Computed values

* CuSnSb (copper tin antimonide) (space group P3m1, no. 156), neutral Sn vacancy defect, relative to the pure elements, supercell of 27 atoms: LDA (remark: doubtful: it includes the strain energy of another functional's geometry) energy of formation 1.51 eV
* In$_{6}$P$_{5}$As (space group Pm, no. 6), neutral As-on-P antisite (site 3 of 5), relative to the pure elements, supercell of 24 atoms: r²SCAN energy of formation 0.00 eV
* TiTa4NbC6 (space group Pmm2): r²SCAN lattice constant a 3.143 angstrom, unit-cell parameter b 4.450 angstrom, lattice parameter c 9.424 angstrom
* ordered ZrSe$_{1.5}$Te$_{0.5}$, neutral Se-on-Te antisite in a sheet, relative to the pure elements, supercell of 36 atoms: r²SCAN+SOC (remark: doubtful: it includes the strain energy of another functional's geometry) energy of formation -0.79 eV
* Sr$_{2}$P (strontium phosphide) (space group R-3m, no. 166): r²SCAN V/N 42.9 A^3/atom
* Sc$_{6}$IrO$_{12}$ (scandium iridium oxide) (space group R-3, no. 148): r²SCAN E$_{f}$ -3.20 eV/atom
* BaZn$_{2}$Bi$_{2}$ intermetallic (space group I4/mmm, no. 139), (100) facet, 5.0 Å thick film: r²SCAN density of states within about 0.2 eV of the Fermi energy 0.633 states/eV per atom
* K$_{3}$Au$_{3}$As$_{2}$ (potassium gold arsenide) (space group R-3m, no. 166): r²SCAN (remark: doubtful) directional harmonic mean hole mass ⟨1/m$_{h}$*⟩⁻¹ 0.520 m₀
* Ag$_{2}$Cu$_{4}$Al intermetallic (space group R3m, no. 160): GGA-PBEsol lowest q = 0 optical phonon frequency ν$_{opt}$ (minus sign if imaginary) 44.65 1/cm
* L12 TiPt$_{3}$, Sc replacing Pt, 8.33% Sc substitution: GGA-PBEsol (remark: doubtful) density of states within about 0.4 eV of the Fermi energy 0.803 states/eV per atom
* WTe$_{2}$ (tungsten telluride), Sb replacing Te in a sheet, 1/24 substitution: r²SCAN (remark: doubtful) substitutional energy 1.31 eV
* Ti$_{3}$CrAl$_{2}$C$_{2}$ (titanium chromium aluminum carbide) (space group P3m1, no. 156), neutral Ti vacancy defect (site 1 of 3), relative to the pure elements, supercell of 32 atoms: vdW-DF (remark: doubtful: it includes the strain energy of another functional's geometry) energy of formation 3.96 eV